[DD-r²SCAN] hexagonal GaN, Sb-for-N substitution (Sb_N), total spin moment of 2 μB in the +2 charge state and 1 μB in the +1 charge state (remark: the spin is unsure; from an extrapolated curve; such barriers missed their lab check, and real ones can be far lower): ΔEb for electron capture, q = +2 (classical, from potential energy curves along the configuration coordinate) = 2.42 eV, hole capture barrier Eb (classical, CCD, initial charge state q = +1) = 0.05 eV
[HSE06 hybrid DFT] β-Si3N4, P-H pair (P_Si–H_i), total spin moment of 0 μB in the 0 charge state and 1 μB in the -1 charge state (remark: it has rearranged away from the named sites; one charge is never the lowest (negative U); such barriers missed their lab check, and real ones can be far lower): hole capture barrier Eb (classical, CCD, initial charge state q = -1) = 2.00 eV